Calculations on valence-band holes in GaAl(BO3)2 (space group #148) with HSE06 with spin–orbit coupling yield a Seebeck coefficient at 600 K (doping 1e+18 per cm³) of 795 μV/K, a Seebeck coefficient at 600 K (doping 1e+19 per cm³) of 597 μV/K, a Seebeck coefficient at 600 K (doping 1e+20 per cm³) of 400 μV/K and a Seebeck coefficient at 600 K (doping 1e+21 per cm³) of 216 μV/K. With r2SCAN with spin–orbit coupling, we obtain for conduction electrons in KSn2Cl5 (space group #140) a Seebeck coefficient at 600 K (doping 1e+18 per cm³) of -599 μV/K, a Seebeck coefficient at 600 K (doping 1e+19 per cm³) of -402 μV/K, a Seebeck coefficient at 600 K (doping 1e+20 per cm³) of -212 μV/K and a Seebeck coefficient at 600 K (doping 1e+21 per cm³) of -102 μV/K. With HSE06 with spin–orbit coupling, we obtain for conduction electrons in SiSeS (space group #14) a Seebeck coefficient at 600 K (doping 1e+18 per cm³) of -702 μV/K, a Seebeck coefficient at 600 K (doping 1e+19 per cm³) of -504 μV/K, a Seebeck coefficient at 600 K (doping 1e+20 per cm³) of -306 μV/K and a Seebeck coefficient at 600 K (doping 1e+21 per cm³) of -119 μV/K. With HSE06 with spin–orbit coupling, we obtain for conduction electrons in AgBiW2O8 (space group #12) a Seebeck coefficient at 600 K (doping 1e+18 per cm³) of -652 μV/K, a Seebeck coefficient at 600 K (doping 1e+19 per cm³) of -454 μV/K, a Seebeck coefficient at 600 K (doping 1e+20 per cm³) of -258 μV/K and a Seebeck coefficient at 600 K (doping 1e+21 per cm³) of -85 μV/K. Calculations on conduction electrons in Sr2ScTaS6 (space group #14) with r2SCAN with spin–orbit coupling (remark: The undoped crystal's own electrons and holes change the coefficient by 10 μV/K or more up to 10¹⁸ per cm³ at 900 K, and the second set's often at heavier doping and lower temperature too. Those values hang on the gap, and on giving electrons and holes the same relaxation time. r2SCAN usually makes a gap too narrow. HSE06 gives these bands a gap of 1.62 eV) yield a Seebeck coefficient at 600 K (doping 1e+18 per cm³) of -656 μV/K, a Seebeck coefficient at 600 K (doping 1e+19 per cm³) of -458 μV/K, a Seebeck coefficient at 600 K (doping 1e+20 per cm³) of -265 μV/K and a Seebeck coefficient at 600 K (doping 1e+21 per cm³) of -92 μV/K. Calculations on valence-band holes in PdSnSe4 (space group #12) with HSE06 with spin–orbit coupling yield a Seebeck coefficient at 600 K (doping 1e+18 per cm³) of 104 μV/K, a Seebeck coefficient at 600 K (doping 1e+19 per cm³) of 232 μV/K and a Seebeck coefficient at 600 K (doping 1e+20 per cm³) of 98 μV/K. Calculations on conduction electrons in AgPtF5 (space group #15) with HSE06 with spin–orbit coupling yield a Seebeck coefficient at 600 K (doping 1e+18 per cm³) of -769 μV/K, a Seebeck coefficient at 600 K (doping 1e+19 per cm³) of -571 μV/K, a Seebeck coefficient at 600 K (doping 1e+20 per cm³) of -372 μV/K and a Seebeck coefficient at 600 K (doping 1e+21 per cm³) of -170 μV/K. Calculations on valence-band holes in Rb3Co(CN)6 (space group #14) with r2SCAN with spin–orbit coupling (remark: The holes are so heavy that they may hop rather than move in bands, which the calculation assumes) yield a Seebeck coefficient at 600 K (doping 1e+18 per cm³) of 819 μV/K, a Seebeck coefficient at 600 K (doping 1e+19 per cm³) of 620 μV/K, a Seebeck coefficient at 600 K (doping 1e+20 per cm³) of 422 μV/K and a Seebeck coefficient at 600 K (doping 1e+21 per cm³) of 225 μV/K. With HSE06 with spin–orbit coupling, we obtain for conduction electrons in Sr4LaO(BO3)3 (space group #8) a Seebeck coefficient at 600 K (doping 1e+18 per cm³) of -510 μV/K, a Seebeck coefficient at 600 K (doping 1e+19 per cm³) of -314 μV/K, a Seebeck coefficient at 600 K (doping 1e+20 per cm³) of -138 μV/K and a Seebeck coefficient at 600 K (doping 1e+21 per cm³) of -41 μV/K. With HSE06 with spin–orbit coupling, we obtain for electrons in rutile GeO2 (space group P42/mnm) a Seebeck coefficient at 600 K (doping 1e+18 per cm³) of -418 μV/K, a Seebeck coefficient at 600 K (doping 1e+19 per cm³) of -227 μV/K and a Seebeck coefficient at 600 K (doping 1e+20 per cm³) of -77 μV/K. With r2SCAN with spin–orbit coupling, we obtain for electrons in rock-salt BaTe (space group Fm-3m) a Seebeck coefficient at 600 K (doping 1e+18 per cm³) of -579 μV/K, a Seebeck coefficient at 600 K (doping 1e+19 per cm³) of -382 μV/K, a Seebeck coefficient at 600 K (doping 1e+20 per cm³) of -193 μV/K and a Seebeck coefficient at 600 K (doping 1e+21 per cm³) of -59 μV/K. Calculations on valence-band holes in pyrochlore In2Ge2O7 with r2SCAN with spin–orbit coupling yield a Seebeck coefficient at 600 K (doping 1e+18 per cm³) of 847 μV/K, a Seebeck coefficient at 600 K (doping 1e+19 per cm³) of 649 μV/K, a Seebeck coefficient at 600 K (doping 1e+20 per cm³) of 450 μV/K and a Seebeck coefficient at 600 K (doping 1e+21 per cm³) of 251 μV/K. Calculations on conduction electrons in BaSrAg2As2 (space group #164) with HSE06 with spin–orbit coupling yield a Seebeck coefficient at 600 K (doping 1e+18 per cm³) of -560 μV/K, a Seebeck coefficient at 600 K (doping 1e+19 per cm³) of -389 μV/K, a Seebeck coefficient at 600 K (doping 1e+20 per cm³) of -240 μV/K and a Seebeck coefficient at 600 K (doping 1e+21 per cm³) of -93 μV/K. With HSE06 with spin–orbit coupling, we obtain for valence-band holes in Ba2Pd(AsO4)2 (space group #12) (remark: The holes are so heavy that they may hop rather than move in bands, which the calculation assumes) a Seebeck coefficient at 600 K (doping 1e+18 per cm³) of 784 μV/K, a Seebeck coefficient at 600 K (doping 1e+19 per cm³) of 586 μV/K, a Seebeck coefficient at 600 K (doping 1e+20 per cm³) of 387 μV/K and a Seebeck coefficient at 600 K (doping 1e+21 per cm³) of 182 μV/K. With r2SCAN with spin–orbit coupling, we obtain for conduction electrons in Ba2ZrSe2S2 (space group #139) (remark: The undoped crystal's own electrons and holes change the coefficient by 10 μV/K or more up to 10¹⁸ per cm³ at 600 K and up to 10¹⁹ at 900 K, and the second set's often at heavier doping and lower temperature too. Those values hang on the gap, and on giving electrons and holes the same relaxation time. r2SCAN usually makes a gap too narrow. HSE06 gives these bands a gap of 1.03 eV) a Seebeck coefficient at 600 K (doping 1e+18 per cm³) of -499 μV/K, a Seebeck coefficient at 600 K (doping 1e+19 per cm³) of -312 μV/K and a Seebeck coefficient at 600 K (doping 1e+20 per cm³) of -119 μV/K. With r2SCAN with spin–orbit coupling, we obtain for valence-band holes in Ag5AsSe4 (space group #1) (remark: The undoped crystal's own electrons and holes change the coefficient by 10 μV/K or more up to 10¹⁸ per cm³ at 900 K, and the second set's often at heavier doping and lower temperature too. Those values hang on the gap, and on giving electrons and holes the same relaxation time. r2SCAN usually makes a gap too narrow. HSE06 gives these bands a gap of 1.52 eV) a Seebeck coefficient at 600 K (doping 1e+18 per cm³) of 628 μV/K, a Seebeck coefficient at 600 K (doping 1e+19 per cm³) of 430 μV/K, a Seebeck coefficient at 600 K (doping 1e+20 per cm³) of 237 μV/K and a Seebeck coefficient at 600 K (doping 1e+21 per cm³) of 74 μV/K.